First-principles data

## Ti4PdPt3Ge4 (P-43m)
PBEsol results
B0: 162 GPa

## ordered AlP0.5As0.25Sb0.25 (P-42m)
r²SCAN results
conduction-band effective mass: 0.24 m_0